First-principles data

Q: What does r2SCAN+rVV10//rev-vdW-DF2 give for SiHI2 adsorbed on Si-terminated tetragonal WSi2(112) precovered with 6.4 Br per nm² (1.24 nm² cell) (remark: the same calculation in rev-vdW-DF2 missed its lab check on clean surfaces; the surface itself rearranges; the layer rearranges into a higher form than its reference, and a lower one may exist; an adsorbed state may be short-lived; the layer has a lower arrangement that the search missed)?
A: The change in adsorption energy from the clean surface (positive if weaker) is 1.25 eV.

Q: What does rev-vdW-DF2 give for HCOOH on Ru(0001) with 1.3 chd nm⁻² preadsorbed (1.59 nm² cell, chd: 1,3-cyclohexadiene) (remark: this method missed its lab check on clean surfaces; the search may have missed a lower arrangement of the layer; the clean surface's cell may differ in width)?
A: The change in adsorption energy from the clean surface (positive if weaker) is 0.07 eV.

Task: estimate the r2SCAN+rVV10//rev-vdW-DF2 result for NO on (CH3)3CN/Mo(110) at a precoverage of 2.9 (CH3)3CN/nm² (slab area 1.75 × 10⁻¹⁴ cm² per cell) (remark: the same calculation in rev-vdW-DF2 missed its lab check on clean surfaces; the clean surface's cell may differ in width).
Answer: change in adsorption energy from the clean surface (positive if weaker) 0.01 eV

Task: estimate the RPBE//rev-vdW-DF2 result for COOH(ads) on Ir(211) at a preadsorbed hfac coverage of 1.6 nm⁻² (1.82 nm² cell, hfac: hexafluoroacetylacetonate) (remark: the same calculation in rev-vdW-DF2 missed its lab check on clean surfaces; the clean surface's cell may differ in width).
Answer: change in adsorption energy from the clean surface (positive if weaker) -0.05 eV

Q: What does RPBE//rev-vdW-DF2 give for SiH3Cl adsorbed on Si-terminated IrSi(011) (axes b < a < c) precovered with 2.5 CH2CHCH2 per nm² (1.57 nm² cell) (remark: the same calculation in rev-vdW-DF2 missed its lab check on clean surfaces; an adsorbed state may be short-lived)?
A: The change in adsorption energy from the clean surface (positive if weaker) is 0.00 eV.

Task: estimate the rev-vdW-DF2 result for SiHI2 on the N(CH3)2-modified Mo3Si(110) slab (silicon termination, initial N(CH3)2 surface density 3.7 per nm²) (slab area 1.35 × 10⁻¹⁴ cm² per cell) (remark: this method missed its lab check on clean surfaces; the layer rearranges into a higher form than its reference, and a lower one may exist; an adsorbed state may be short-lived; the search may have missed a lower arrangement of the layer).
Answer: change in adsorption energy from the clean surface (positive if weaker) 0.76 eV

Task: estimate the optB88-vdW//rev-vdW-DF2 result for Mo((CH3)3CN)2(N(CH3)2)2 adsorbed on Si-terminated tetragonal MoSi2(112) precovered with 4.8 Cl per nm² (slab area 1.65 × 10⁻¹⁴ cm² per cell) (remark: the same calculation in rev-vdW-DF2 missed its lab check on clean surfaces; the surface itself rearranges; the layer rearranges into a higher form than its reference, and a lower one may exist; it binds differently on the clean surface).
Answer: change in adsorption energy from the clean surface (positive if weaker) 1.38 eV

Task: estimate the RPBE//rev-vdW-DF2 result for Ni(iPr-amd)2 adsorbed on Ni/Si-terminated NiSi(111) precovered with 3.9 Cl per nm² (1.54 nm² cell, iPr-amd: N,N'-diisopropylacetamidinate) (remark: the same calculation in rev-vdW-DF2 missed its lab check on clean surfaces; the surface itself rearranges; the layer rearranges into a higher form than its reference, and a lower one may exist; an adsorbed state may be short-lived; the search may have missed a lower arrangement of the layer; it binds differently on the clean surface).
Answer: change in adsorption energy from the clean surface (positive if weaker) 2.02 eV

Q: What does optB88-vdW//rev-vdW-DF2 give for Ni(CO)4 adsorbed on Ni-terminated δ-Ni2Si(100) (axes b < a < c) precovered with 5.7 CH3 per nm² (1.05 nm² cell) (remark: the same calculation in rev-vdW-DF2 missed its lab check on clean surfaces; the layer rearranges into a higher form than its reference, and a lower one may exist; it may split as it lands; an adsorbed state may be short-lived)?
A: The change in adsorption energy from the clean surface (positive if weaker) is 0.54 eV.

Task: estimate the optB88-vdW//rev-vdW-DF2 result for atomic Cl adsorbed on Co/Si-terminated CoSi(100) precovered with 0.6 iPr-dad per nm² (1.56 nm² cell, iPr-dad: 1,4-diisopropyl-1,4-diazabutadiene) (remark: the same calculation in rev-vdW-DF2 missed its lab check on clean surfaces; the clean surface's cell may differ in width).
Answer: change in adsorption energy from the clean surface (positive if weaker) -0.20 eV

Task: estimate the r2SCAN+rVV10//rev-vdW-DF2 result for NH2 adsorbed on the Rh(211) surface with 1.7 preadsorbed acetylacetonate ligands per nm² (1.78 nm² cell, acac: acetylacetonate) (remark: the same calculation in rev-vdW-DF2 missed its lab check on clean surfaces; the slab's lower magnetic state isn't used; the clean surface's cell may differ in width).
Answer: change in adsorption energy from the clean surface (positive if weaker) 0.06 eV

Q: What does rev-vdW-DF2 give for Al(CH3)2Cl adsorbed on Al-terminated Al3Ti(110) precovered with 8.6 Br per nm² (slab area 1.4 × 10⁻¹⁴ cm² per cell) (remark: this method missed its lab check on clean surfaces; the surface itself rearranges; the layer rearranges into a lower form than its reference; an adsorbate has partly split; an adsorbed state may be short-lived; may include a further rebuilding of the surface; it binds differently on the clean surface)?
A: The change in adsorption energy from the clean surface (positive if weaker) is 0.77 eV.

Q: What does RPBE//rev-vdW-DF2 give for Cu(P(CH3)3)(acac) adsorbed on Al-terminated θ-CuAl2(001) precovered with 21.9 Cu per nm² (1.83 nm² cell, acac: acetylacetonate) (remark: the same calculation in rev-vdW-DF2 missed its lab check on clean surfaces; the surface itself rearranges; a bond is so stretched that an adsorbate may be little more than its pieces; the layer rearranges into a lower form than its reference; an adsorbed state may be short-lived; it may split as it lands; the layer is metastable; the clean surface was searched harder than the layer)?
A: The change in adsorption energy from the clean surface (positive if weaker) is 1.23 eV.

Task: estimate the r2SCAN+rVV10//rev-vdW-DF2 result for SiHI2 on the CH3O-modified TaSi2(10-12) slab (silicon termination, initial CH3O surface density 7.9 per nm²) (slab area 1.53 × 10⁻¹⁴ cm² per cell) (remark: the same calculation in rev-vdW-DF2 missed its lab check on clean surfaces; the surface itself rearranges; the layer rearranges into a lower form than its reference; an adsorbed state may be short-lived; the search may have missed a lower arrangement of the layer; may include a further rebuilding of the surface).
Answer: change in adsorption energy from the clean surface (positive if weaker) 1.04 eV